Formula & Symmetry & Functional & Remark & Heat of formation [eV per atom] \\
\hline
MgZnHg2Te4 & I-42m & DFT-PBEsol & - & -0.4 \\
Hf4Ru5Ga & P4/mmm & vdW-DF3-opt1 & - & -0.7 \\
Nb3GaC2 & P6_3/mmc & DFT-PBEsol & - & -0.7 \\
Ca3RuO6 & C2/m & DFT-PBEsol & - & -2.3 \\
Ca2LaAg2In7 & R-3m & AM05 & doubtful: it includes the strain energy of another functional's geometry & -0.3 \\
InRuGa & Cmcm & PET-OMat-S (machine-learned potential) & - & 0.0 \\
K4CuCl5 & R3m & DFT-PBEsol & - & -1.5 \\
Y2Ni3 & Cmce & DFT (r2SCAN) & - & -0.4 \\
Sc6TeSe4 & C2/m & r2SCAN+rVV10 & - & -1.6 \\
indium(I) selenide (In2Se) & P-3m1 & SevenNet-0 (machine-learned potential) & - & -0.3 \\
Rb2TeO2F4 & I4/m & RPA@r2SCAN & - & -2.2 \\
TiFe2B4 & Immm & DFT (r2SCAN) & doubtful: it includes the strain energy of another functional's geometry & -0.6 \\